{"formula": "Mn3Si", "sg": "Fm-3m", "case": "(111) surface, ending in Mn over Mn and Si and, on the other side, ending in Mn over Si", "xc": "DFT-r2SCAN", "mean surface energy [J/m²]": 1.74, "mean tensile surface stress averaged over directions [N/m]": -0.2}